Computed values

Within DFT-r2SCAN, an O atom (bonded to 2 In and 1 Ga; 3.30 Å from the defect) at interstitial H (charge +1; as a hydroxyl; nearest metals Zn at 2.5 Å, In at 2.8 Å, In at 2.8 Å, Ga at 3.0 Å and In at 3.1 Å) in amorphous InGaZnO4 (cooled at 270 K/ps) (remark: not checked against measurements; a learned potential made the glass; without the cell's charged background, about 0.2 eV higher per unit of positive charge; with the core hole its sign may differ) is found to have an initial-state oxygen 1s core-electron binding energy minus its mean value in the film without defects of -0.01 eV and a defect-induced initial-state shift in the O 1s binding energy of the same atom of 0.16 eV.